Calculated properties

Calculations on an O atom (bonded to 3 In and 1 Ga at 1.95 to 2.31 Å) in InGaZnO4 in the amorphous phase (defect-free, quenched sample 1) with LAK on r2SCAN geometries (remark: such values missed their lab check; a learned potential made the glass) yield a quadrupole coupling C_Q of ¹⁷O of 2.24 MHz.